{"compound": "MnPd4Zn3", "space_group": "Pmmm", "method": "r2SCAN+rVV10", "formation enthalpy [eV/atom]": -0.58}
{"compound": "LaAuZnAs2", "space_group": "P3m1", "system": "(11-20) facet, slab thickness = 6.5 Å", "method": "vdW-DF3-opt1", "remark": "doubtful: it includes the strain energy of another functional's geometry", "surface energy per unit area [J/m²]": 0.83}